DFT results

When a C atom (in a molecule with no bond to the surface; bonded to H, N and C; one of 2 alike) of intact adsorbed pyrrole on amorphous HfO₂ surface with OH at an areal density of 6.7 nm⁻² (coverage 0.84 per nm²) is calculated with PBEsol ΔSCF on r2SCAN+rVV10 geometries (remark: not checked against measurements; one small patch, and a learned potential made the glass), the core-level C 1s binding-energy shift (relative to C bonded to H, N and C in gaseous pyrrole) is -0.97 eV.
We ran DD-PBE0 on HSE06 geometries on a complex of phosphorus replacing silicon and yttrium replacing hafnium in zircon-type HfSiO₄ (charge +1, spin 1/2, about Cs symmetry) and found that its net spin on all the Hf atoms is -0.01 electrons, its net spin on all the O atoms is 1.04 electrons, its net spin on all the P atoms is 0.00 electrons, its net spin on all the Si atoms is -0.02 electrons and its net spin on all the Y atoms is -0.01 electrons.
We ran DFT-r2SCAN on an O vacancy with added S near the interface of amorphous La2O3 on amorphous SiO2 (1.8 Å into the amorphous La2O3 from interface 1) (remark: one site in one model; the passivant doesn't stay bonded at the defect; the defect moves or rebonds away from this site; includes a wider rearrangement of the stack; an unsure charge correction; its depth differs with its charge; the same calculation in HSE06 missed its lab check) and found that its transition level above valence band of amorphous La2O3 (+6/+2) is 1.59 eV.
When an O atom (bonded to 2 In and 2 Ga at 1.97 to 2.19 Å) in amorphous In-Ga oxide (In:Ga = 2:1) (defect-free, quenched sample 5) is calculated with DFT-r2SCAN (remark: such values missed their lab check; a learned potential made the glass), the quadrupole coupling C_Q of ¹⁷O is 3.01 MHz and the field-gradient asymmetry η is 0.72.
When the reaction Ge-Ge + HCl → Ge-Cl + H-Ge of one molecule with one Ge-Ge bond in GeSe in non-crystalline form (at one 2.5 Å bond picked as typical, with the attacked Ge bonded to 3 Se and 1 Ge, and the leaving Ge to 4 Ge at angles of 82°, 107° and 112° to the bond) is calculated with PBE0-D3(BJ) on r2SCAN+rVV10 geometries (remark: barely checked against measurements; a learned potential made the glass; other bonds change too; probably about 0.2 eV too low, to judge by coupled cluster on molecules), the transition-state energy (relative to the free gas and the empty glass) is 1.69 eV and the activation barrier (from the molecule's lowest state beside the bond) is 1.21 eV.
We ran collision theory for hard spheres 5 Å across on W(CH₃)₆ + SiH₂ → W(SiH₂CH₃)(CH₃)₅ (insertion, gas phase) (remark: not checked against measurements; no saddle was found, and the real rate may be far lower; may be far slower at low pressure) and found that its log10 of an upper bound on the rate constant in cm³ molecule⁻¹ s⁻¹ (100 °C, high-pressure limit) is -9.4, its log10 of an upper bound on the rate constant in cm³ molecule⁻¹ s⁻¹ (200 °C, high-pressure limit) is -9.3, its log10 of an upper bound on the rate constant in cm³ molecule⁻¹ s⁻¹ (300 °C, high-pressure limit) is -9.3 and its log10 of an upper bound on the rate constant in cm³ molecule⁻¹ s⁻¹ (400 °C, high-pressure limit) is -9.2.
When palladium replacing boron in cubic BN in F4̄3m is calculated with r2SCAN with HSE06 band edges (remark: a charge may not be stable), the lowest stable charge is -3 e.
When the reaction 1/2 [NiCl2]2(g) → Ni(s) + Cl2(g) is calculated with RPBE//rev-vdW-DF2 (remark: this method missed its lab check, putting depositions too far uphill), the electronic reaction energy is 1.18 eV, the reaction free energy with each gas at 1 bar (200 °C) is 1.05 eV, the reaction free energy with each gas at 1 bar (300 °C) is 1.03 eV and the reaction free energy with each gas at 1 bar (400 °C) is 1.01 eV.